beta-GaAlO$_3$, (100) facet, 11.7 Å film / HSE06@PBE / VBM depth below vacuum 8.17 eV